Calculated properties

Calculations on a free-standing (111) film of 2 cation layers cut from polar orthorhombic (Pca21) HfO2 (polar axis c, 1×2 cell, with 1 × (O²⁻ added on the positive face and O²⁻ taken off on the negative face) per 90 Å² cell, faces named by its polarization as cut) with one-shot HSE06 on r²SCAN+rVV10 orbitals and geometries (remark: not checked against measurements; the film left that phase as it relaxed, and what it became depends on the search; the k-mesh can miss a band edge) yield an ionization potential (IP) on the positive-polarization side of 7.51 eV, an ionization potential (IP) of the negative polar face of 8.00 eV, a χ (P⁺ surface) of 1.89 eV, an electron affinity χ of the negatively poled surface of 2.38 eV and a theoretical Eg (counting any surface states) of 5.62 eV.

With r²SCAN+rVV10//rev-vdW-DF2, we obtain for the reaction AlI3* + CoCl2* → AlClI3* + CoCl* on Al/Co-terminated CoAl(110) (remark: the same calculation in rev-vdW-DF2 missed its lab check; an adsorbate has partly split; the energy of spin polarization is rev-vdW-DF2's; close to its periodic image, so may depend on the cell's size; may be too high, as its change with spin is borrowed; only an estimate, as no saddle converged; the slab's lower magnetic state isn't used) an ETS − EIS, with the reactants adsorbed separately as the initial state of 0.78 eV.

Calculations on the Si(NH₂)₃-NH₂ + HCl reaction in water (Si–N bond breaking, silicon nitride cluster model) (associative route in 1 M pre-associated etchant with 3 extra explicit solvent waters, an alternative to the lowest-lying route located) with r²SCAN-D4/SMD//B3LYP-D4 (remark: this method missed its lab check; ωB97M-V's Si-N barriers are far below those from measured etch rates) yield a ΔG‡ at 25 °C (maximum rise in G from the reactants or any prior minimum) of 59.1 kJ/mol.

With RPBE//rev-vdW-DF2, we obtain for splitting of chemisorbed AlHI into adsorbed AlH and an iodine adatom on Al-terminated Al₃Ta(110) (remark: this method puts whole depositions too far uphill) a reaction energy E_rxn, non-interacting separate adsorbates of 0.36 eV.

Calculations on the reaction O-H* + Si2Cl6 → O-Si(SiCl3)Cl2* + HCl (first ligand exchange; SiCl3 = trichlorosilyl) on α-cristobalite SiO2(101) with 4.9 single silanols per nm² (1.63 nm² cell) with transition-state theory on ωB97M-V//r²SCAN+rVV10 with a CCSD(T) cluster correction (remark: r2SCAN+rVV10 missed its lab check on barriers) yield a common logarithm of the barrier-crossing frequency per free site, in s⁻¹, from the gas at 1 Torr and 100 °C of -3.9, a common logarithm of the barrier-crossing frequency per free site, in s⁻¹, from the gas at 1 Torr and 200 °C of -3.2, a common logarithm of the barrier-crossing frequency per free site, in s⁻¹, from the gas at 1 Torr and 300 °C of -2.8, a common logarithm of the barrier-crossing frequency per free site, in s⁻¹, from the gas at 1 Torr and 400 °C of -2.5, a log10 of the rate coefficient in s⁻¹ for crossing the barrier out of the adsorbed state at 100 °C of 0.7 and a log10 of the rate coefficient in s⁻¹ for crossing the barrier out of the adsorbed state at 200 °C of 3.0.

With harmonic transition-state theory on r²SCAN+rVV10//rev-vdW-DF2, we obtain for the reaction cyclo[CH(SiCl)CHCHCHCH]* → (Cp)* + SiCl* on Si/Ti-terminated C54-TiSi2(131) (axes a < b < c) (remark: the same calculation in rev-vdW-DF2 missed its lab check on barriers; an earlier saddle may be higher) a log10 of the forward rate constant in s⁻¹ at 200 °C of 9.5, a log10 of the forward rate constant in s⁻¹ at 300 °C of 10.1, a log10 of the forward rate constant in s⁻¹ at 400 °C of 10.6 and a log10 kb (s⁻¹ per site, unit coverages) at 300 °C of 0.2.

Calculations on the F adatom on freestanding monolayer buckled arsenene with r²SCAN+rVV10 (remark: not checked against measurements) yield a ΔHf(q = 0) vs F₂ gas of -1.79 eV.

With harmonic transition-state theory on r²SCAN+rVV10//rev-vdW-DF2, we obtain for the SiH₃Cl* → SiH₃* + Cl* step on the Si-terminated IrSi(011) slab (axes b < a < c) (remark: the same calculation in rev-vdW-DF2 missed its lab check on barriers; no saddle, as the path falls straight to the products; further bonds break past the saddle) a log10 of the forward rate constant in s⁻¹ at 200 °C of 12.1, a log10 of the forward rate constant in s⁻¹ at 300 °C of 12.0, a log10 of the forward rate constant in s⁻¹ at 400 °C of 12.0, a log10 kb (s⁻¹ per site, unit coverages) at 300 °C of -3.8 and a log10 of the reaction probability per gas-surface collision at 300 °C of -0.1.